Simulation summary

Calculations on a slab model of the (10$\bar{1}$1) surface of Au$_{3}$Ba$_{4}$ (about 9 Å thick, with La for the outermost Ba) with BLYP yield a work function of 1.08 eV. With r2SCAN meta-GGA, we obtain for the (101) surface of Zr5AlPb2 (space group I4/mcm) (9.9 Å film) a work function of 3.60 eV. Calculations on a slab model of the (001) surface of Zn$_{3}$Fe$_{4}$ (about 10 Å thick ({100} on the underlying cubic axes)) with SCAN+rVV10 (remark: doubtful) yield a work function of 4.30 eV. Calculations on the (100) Sn$_{2}$Ag$_{3}$Au$_{4}$ surface (space group C2/m) (17.5 Å film) with HSE06 hybrid DFT yield a work function of 4.36 eV.